crystal, symmetry, functional, remark, energy of mixing from SrCo2O3 and BaCo2O3 in the Cmmm structure [meV/atom]
BaCo4O6Sr, C2/m, BEEF-vdW, doubtful: it includes the strain energy of another functional's geometry, 6.865